DFT results

At the ωB97M-V//r2SCAN+rVV10 level, the reaction La* + Cl* + Hacnac(g) → La(acnac)* + HCl(g) (acnac = 4-iminopent-2-en-2-olate) at a top La atom (originally bonded to 8 Cl) on (10-10)-oriented LaCl3 surface (surface area of 1.96 nm² per cell) (remark: not checked against measurements) shows a reaction energy ΔE for taking up the ligand of -0.11 eV.
At the ωB97M-V//r2SCAN+rVV10 level, the reaction Zr(NH3)* + NH3(g) → Zr(NH3)2* at a top Zr atom (originally bonded to 6 F) on β-ZrF4(-111) (1.80 nm² cell) (remark: not checked against measurements; a state may be metastable) shows a reaction energy ΔE for taking up the ligand of -0.97 eV.
At the rev-vdW-DF2//r2SCAN+rVV10 level, the reaction Al(acnac)* + F* + Hacnac(g) → Al(acnac)2* + HF(g) (acnac = 4-iminopent-2-en-2-olate) at a top Al atom (originally bonded to 6 F) on six-coordinate site of α-AlF3(01-12) (surface area of 1.92 nm² per cell) (remark: not checked against measurements; a state may be metastable) shows a reaction energy ΔE for taking up the ligand of 0.16 eV.
At the RPBE//r2SCAN+rVV10 level, the reaction GaH2* + F* + H2(g) → GaH3* + HF(g) at a top Ga atom (originally bonded to 5 F) on GaF3(01-12) at its fivefold site (surface area of 2.01 nm² per cell) (remark: not checked against measurements; a state may be metastable) shows a reaction energy ΔE for taking up the ligand of 0.83 eV.
At the HSE06-D3(BJ)//r2SCAN+rVV10 level, the reaction Cu* + CH3CN(g) → Cu(CH3CN)* at a top Cu atom (originally bonded to 3 Cl) on (110)-oriented CuCl surface (surface area of 1.60 nm² per cell) (remark: not checked against measurements; the whole slab distorted, so it may not be the real surface) shows a reaction energy ΔE for taking up the ligand of -0.87 eV.
At the HSE06-D3(BJ)//r2SCAN+rVV10 level, the reaction Zn* + F* + CF3COOH(g) → Zn(CF3COO)* + HF(g) at a top Zn atom (originally bonded to 5 F) on ZnF2(110) (1.65 nm² cell) (remark: not checked against measurements) shows a reaction energy ΔE for taking up the ligand of -0.58 eV.
According to ωB97M-V//r2SCAN+rVV10, the reaction Ga(THF)* + THF(g) → Ga(THF)2* at a top Ga atom (originally bonded to 3 F and 2 O) on (010) surface of fluorinated β-Ga2O3, 11.6 F atoms/nm² (surface area of 1.37 nm² per cell) (remark: not checked against measurements; a state may be metastable; the surface is metastable, as it has a lower form) has a reaction energy ΔE for taking up the ligand of -0.11 eV.
According to r2SCAN+rVV10, the reaction Zr(CH3COO)3* + F* + CH3COOH(g) → Zr(CH3COO)4* + HF(g) at a top Zr atom (originally bonded to 6 F) on β-ZrF4(100) (1.54 nm² cell) (remark: not checked against measurements; a state may be metastable) has a reaction energy ΔE for taking up the ligand of 0.81 eV.
According to HSE06-D3(BJ)//r2SCAN+rVV10, the reaction Cd* + F* + HCOOH(g) → Cd(HCOO)* + HF(g) at a top Cd atom (originally bonded to 7 F) on CdF2(111) (1.50 nm² cell) (remark: not checked against measurements; a state may be metastable) has a reaction energy ΔE for taking up the ligand of -0.30 eV.
At the r2SCAN+rVV10 level, the reaction Zr(NH3)* + NH3(g) → Zr(NH3)2* at a top Zr atom (originally bonded to 6 F; already out on the surface, 6.4 Å from its lattice site) on ZrO2(-111) (monoclinic, fluorinated surface, 18.0 F/nm²) (1.33 nm² cell of a rebuilt version of the surface) (remark: not checked against measurements; includes a rearrangement of the surface; the last uptake includes an O atom's return to its site; the surface has many rebuilt forms, and lower ones may exist; the surface is metastable, as it has a lower form) shows a reaction energy ΔE for taking up the ligand of -1.57 eV.
At the ωB97M-V//r2SCAN+rVV10 level, the reaction Si(OiPr)3* + iPrOH(g) → Si(OiPr)4* + H* (on O) at a top Si atom (originally bonded to 4 O) on amorphous SiO2 with 1.4 free OH groups per square nanometre (surface area of 1.45 nm² per cell) (remark: not checked against measurements; a state may be metastable; another Si also takes a fifth neighbour, which the equation doesn't show; one patch of a glass that a learned potential made; the site is in a strained three-membered ring; the surface is metastable, as it has a lower form) shows a reaction energy ΔE for taking up the ligand of -0.37 eV.
At the RPBE//r2SCAN+rVV10 level, the reaction In(OCH3)* + CH3OH(g) → In(OCH3)2* + H* (on O) at a top In atom (originally bonded to 5 O) on bare bixbyite In2O3(111) (1.78 nm² cell) (remark: not checked against measurements; a state may be metastable) shows a reaction energy ΔE for taking up the ligand of -0.06 eV.
According to r2SCAN+rVV10, the reaction Ca* + F* + HCOOH(g) → Ca(HCOO)* + HF(g) at a top Ca atom (originally bonded to 7 F) on (111)-oriented CaF2 surface (surface area of 1.52 nm² per cell) (remark: not checked against measurements) has a reaction energy ΔE for taking up the ligand of 0.13 eV.
At the rev-vdW-DF2//r2SCAN+rVV10 level, the reaction Pd(PEt3)* + PEt3(g) → Pd(PEt3)2* at a top Pd atom (originally bonded to 4 Cl) on (110)-oriented α-PdCl2 (surface area of 1.55 nm² per cell) (remark: not checked against measurements) shows a reaction energy ΔE for taking up the ligand of -1.80 eV.
According to RPBE//r2SCAN+rVV10, the reaction Al(SCH3)2* + F* + CH3SH(g) → Al(SCH3)3* + HF(g) at a top Al atom (originally bonded to 3 F and 3 O) on fluorinated α-phase Al2O3(0001) with 10.2 F per square nanometre (1.37 nm² cell of a rebuilt version of the surface) (remark: not checked against measurements; a state may be metastable; the surface has many rebuilt forms, and lower ones may exist) has a reaction energy ΔE for taking up the ligand of 0.83 eV.
According to rev-vdW-DF2//r2SCAN+rVV10, the reaction Sn* + F* + Zn(C2H5)2(g) → Sn(C2H5)* + ZnF(C2H5)(g) at a top Sn atom (originally bonded to 5 O and 1 F) on rutile SnO2(110) fluorinated to a coverage of 9.3 F atoms/nm² (surface area of 1.29 nm² per cell) (remark: not checked against measurements; a state may be metastable; sensitive to the slab's thickness) has a reaction energy ΔE for taking up the ligand of -1.00 eV.
According to RPBE//r2SCAN+rVV10, the reaction Sc(CH3COO)2* + F* + CH3COOH(g) → Sc(CH3COO)3* + HF(g) at a top Sc atom (originally bonded to 5 F) on ScF3(100) at its fivefold site (surface area of 1.62 nm² per cell) (remark: not checked against measurements; a state may be metastable; includes a rearrangement of the surface) has a reaction energy ΔE for taking up the ligand of 1.15 eV.
According to RPBE//r2SCAN+rVV10, the reaction Sn(OCH3)* + F* + CH3OH(g) → Sn(OCH3)2* + HF(g) at a top Sn atom (originally bonded to 6 F) on (001)-oriented SnF4 surface (surface area of 1.65 nm² per cell) (remark: not checked against measurements) has a reaction energy ΔE for taking up the ligand of 0.40 eV.
At the RPBE//r2SCAN+rVV10 level, the reaction TiH2* + F* + H2(g) → TiH3* + HF(g) at a top Ti atom (originally bonded to 4 O and 2 F) on fluorinated anatase TiO2(101) (10.3 F nm⁻²) (surface area of 1.16 nm² per cell) (remark: not checked against measurements; a state may be metastable) shows a reaction energy ΔE for taking up the ligand of 2.34 eV.
At the r2SCAN+rVV10 level, the reaction Hf(OH)3* + Cl* + H2O(g) → Hf(OH)4* + HCl(g) at a top Hf atom (originally bonded to 4 O and 3 Cl) on m-HfO2(-111) chlorinated to 9.2 Cl per nm² (surface area of 1.31 nm² per cell) (remark: not checked against measurements; a state may be metastable; includes the strain of a crowded layer; may include a rearrangement of the surface) shows a reaction energy ΔE for taking up the ligand of 0.05 eV.
According to r2SCAN+rVV10, the reaction Pb* + F* + H2(g) → PbH* + HF(g) at a top Pb atom (originally bonded to 7 F) on β-PbF2(111) surface (surface area of 1.35 nm² per cell) (remark: not checked against measurements; may include a rearrangement of the surface) has a reaction energy ΔE for taking up the ligand of 1.69 eV.
According to RPBE//r2SCAN+rVV10, the reaction Co* + F* + Hhfac(g) → Co(hfac)* + HF(g) at a top Co atom (originally bonded to 5 F) on CoF2(110) (1.25 nm² cell) (remark: not checked against measurements; its electronic state is in doubt) has a reaction energy ΔE for taking up the ligand of 0.64 eV.
According to ωB97M-V//r2SCAN+rVV10, the reaction YH* + F* + H2(g) → YH2* + HF(g) at a top Y atom (originally bonded to 3 O and 3 F) on fluorinated bixbyite Y2O3(111), with 3.1 F per nm² (1.94 nm² cell) (remark: not checked against measurements) has a reaction energy ΔE for taking up the ligand of 2.38 eV.
According to r2SCAN+rVV10, the reaction Mn* + Cl* + HI(g) → MnI* + HCl(g) at a top Mn atom (originally bonded to 5 Cl) on (10-14)-oriented MnCl2 surface (surface area of 1.58 nm² per cell) (remark: not checked against measurements) has a reaction energy ΔE for taking up the ligand of -0.08 eV.